crystal, space group, case, observed, method, remark, result
Al4InN2As3, "R3m, No. 160", -, -, PET-OMat-S (machine-learned potential), -, volume 19.0 Å³ per atom
MgInBr2Cl, P4/mmm, "+3% uniaxial strain along [110], other dimensions held", -, DFT-PBEsol, -, lowest optical phonon at the zone centre (negative if imaginary) -35.28 cm⁻¹
Heusler InPd2Zr, -, -, -, WC, doubtful: it includes the strain energy of another functional's geometry, formation energy -0.72 eV per atom
ScTeBr, "C2/m, No. 12", -, -, HSE06+D3(BJ), -, calculated band gap 1.84 eV
AlK3P2, "Ibam, No. 72", -, -, r2SCAN+D4, -, lowest optical phonon at the zone centre (negative if imaginary) 68.88 cm⁻¹; mean electronic relative permittivity 5.236; long-wavelength refractive index (mean over directions) 2.288
In2AgNi2Pd, "Cmmm, No. 65", -, -, HSE03, -, volume 18.0 Å³ per atom
Al3Nb, "Pm-3m, No. 221", -, -, hybrid DFT (HSE06), -, volume 15.6 Å³ per atom
WTi3CN, "Imm2, No. 44", -, -, hybrid DFT (HSE06), -, calculated band gap 0.00 eV
delafossite AlAgO2, "R-3m, No. 166", 3 GPa, -, DFT (r2SCAN), -, elastic constant C33 541.3 GPa; elastic constant C44 14.31 GPa; Poisson's ratio (Hill average) 0.350
chalcopyrite MgGeAs2, -, 3 GPa, -, DFT (r2SCAN), -, volume 23.6 Å³ per atom
MnCo2Pd, P4mm, -, -, DFT (r2SCAN), -, net magnetic moment 1.98 μB per atom
InScN2, "R3m, No. 160", -, -, LAK, -, hole mass (harmonic mean over directions) 0.570 m_e
LaLuTa2O8, C2, -, -, hybrid DFT (HSE06), -, density 8.680 g/cm³; mean distance to the nearest neighbour 1.967 Å; lattice constant a 7.063 Å; lattice constant b 11.15 Å; lattice constant c 5.086 Å; β of the conventional cell 129.8 °
Ag2SbAlTe4, "I-4, No. 82", -, -, PET-OMat-S (machine-learned potential), without LO-TO splitting, highest zone-center phonon frequency 276 cm⁻¹
Ta5NbIr2Ni4, I4/mmm, -, -, SOGGA, -, formation energy -0.29 eV per atom
Si3Ge2Sn, "I-4m2, No. 119", 3 GPa, -, DFT-PBEsol, -, volume 22.1 Å³ per atom
RhW3, "Pm-3n, No. 223", -, -, hybrid DFT (HSE06), -, bulk modulus 320 GPa
Zn3AgRh2, "Cmmm, No. 65", -, -, PBEsol+DMFT, -, largest lasting moment of a d shell in the paramagnet 0.000 μB; largest instantaneous moment of a d shell 1.029 μB; mass enhancement of the quasiparticles 1.066
K3OBr, Pm-3m, -, -, DFT-PBEsol, without LO-TO splitting, highest zone-center phonon frequency 246 cm⁻¹
HfSe2, "R-3m, No. 166", 1 GPa, "HfSe2 (CdI2 type, P-3m1) at ambient pressure: band gap 1.13 eV (indirect, optical absorption)", HSE06+D3(BJ), -, calculated band gap 0.91 eV
BiZn4CsAs2, "P4/mmm, No. 123", 0.5 GPa, -, optB88-vdW, -, calculated band gap 0.00 eV
CuNa2SbS4, "I-42m, No. 121", -, -, hybrid DFT (HSE06), -, lowest optical phonon at the zone centre (negative if imaginary) 69.90 cm⁻¹
ZnY2Mg, "Fm-3m, No. 225", -, -, WC, -, lowest optical phonon at the zone centre (negative if imaginary) 95.83 cm⁻¹
ZnCdNa2P2, "P-6m2, No. 187", -, -, PET-OMat-S (machine-learned potential), -, formation energy -0.32 eV per atom